First-principles data

r2SCAN meta-GGA gives Cu diffusion along the coincidence interface of Ru(0001) with N-terminated wurtzite AlN(000-1) (matched at 4:3 surface cells, rotated by 30°, AlN strained by 0.5% and 0.5%) (remark: this method missed its lab check; an idealized interface) a substitutional Cu energy relative to the most stable Cu site there of 0.00 eV and a substitutional copper–ruthenium vacancy pair energy relative to the most stable copper state there of 0.74 eV.